Simulation summary

compound	space group	case	theory	lowest Γ-point phonon frequency excluding acoustic modes (imaginary reported as negative) [cm-1]
ScPb	Cmcm	-	r²SCAN	39.04
PdSr2H4	I4/mmm	using the Ca2PdH4 cell parameters	r²SCAN	116.1
Cd3HgSeTe3	P3m1	-	LDA	20.38
RbCsH2S2	Pm	(100) biaxial strain, ε = +0.75%	HSE	32.28